Crystal	Symmetry	System	Method	Remark	CBM depth below vacuum [eV]	measured
KLaTi2O6(100) surface	I-42m	5.5 Å thick	GGA-PBE	-	1.95	-
2H-PbI2	P-3m1	2D slab, 2 layers thick	LDA	-	4.23	-
Sc2Sb2Se3Te3	-	sheet	GGA-PBE	doubtful	4.59	-
alpha-cristobalite SiO2(001) surface	-	8.8 Å thick	HSE06@PBE	-	3.92	SiO2 (amorphous): electron affinity = 0.9 eV (298 K)